Computed values

PBEsol ΔSCF on r2SCAN+rVV10 geometries gives a C atom (in a molecule with no bond to the surface; bonded to 3 H and C) of intact adsorbed EtCOOH on amorphous SiO₂ surface at a coverage of 4.1 OH per nm² (coverage 0.69 per nm²) (remark: not checked against measurements; one small patch, and a learned potential made the glass; the surface is metastable, as it has a lower form) a core-level C 1s binding-energy shift (relative to C bonded to 3 H and C in gaseous EtCOOH) of -1.03 eV.